First-principles data

Within DFT-HSE06, Mn on Ga's site in wurtzite GaN (P63mc) (charge +2, 2 unpaired electrons) (remark: from a small supercell, whose images affect the defect strongly) is found to have a minimum principal value of the onsite force-constant tensor Φ_ii of the manganese atom of 25.7 eV/Å², a Mn self-force constant in the principal direction of intermediate stiffness of 27.1 eV/Å² and an on-site IFC of Mn (stiffest axis) of 27.1 eV/Å².